Calculated properties

A surface Hf atom (bonded to 4 F and 4 O; 2.2 Å below the adsorbate-free surface's top heavy atom) beside intact adsorbed MoF6 on fluorinated monoclinic HfO2(-111) surface (18.3 F/nm²) (areal coverage of 0.76 per square nanometer) was studied in HSE06 ΔSCF on r2SCAN+rVV10 geometries (remark: its lab check passed, but had no case like this; the surface is metastable, as it has a lower form; a bond of the surface opens; less sure for a transition metal in a compound), where its ΔBE(Hf 4f7/2) vs. the substrate peak equals 1.04 eV.